We ran RPBE//rev-vdW-DF2 on Al(CH3)2 on Al-terminated Al3Ta(110) with a preadsorbed N(CH3)2 density of 3.6 × 10¹⁴ cm⁻² (in-plane cell area 1.4 nm²) (remark: the same calculation in rev-vdW-DF2 missed its lab check on clean surfaces; the layer rearranges into a higher form than its reference, and a lower one may exist) and found that its formation energy (reference species: Al(s), CH4(g), H2(g)) is 1.93 eV and its change in E_ads with respect to the pristine surface (positive = less strongly bound) is 0.65 eV.
We ran RPBE//rev-vdW-DF2 on CH3O adsorbed on the Ru(0001) surface precovered with 5.9 × 10^14 Cl atoms/cm² (in-plane cell area 1.02 nm²) (remark: the same calculation in rev-vdW-DF2 missed its lab check on clean surfaces) and found that its E_form (ref. CH4(g), H2O(g), H2(g)) is 1.66 eV and its change in E_ads with respect to the pristine surface (positive = less strongly bound) is 0.48 eV.